DFT results

| compound | system | method | remark | E_B(Rh 3d5/2) (E_F = 0, calibrated to one experimental line) [eV] | ΔBE(Rh 3d5/2) vs. the substrate peak [eV] |
|---|---|---|---|---|---|
| bare Rh(111) | surface Rh atom (bonded to H and 9 Rh; level with the adsorbate-free surface's top heavy atom; one of 2 alike) beside reacted AlHMe2 (split into C2H6Al (on Rh) and H (on Rh)), coverage 1.01 per nm² | PBEsol ΔSCF on r2SCAN+rVV10 geometries | its lab check passed, but had no case like this; other products may be lower | 306.79 | -0.42 |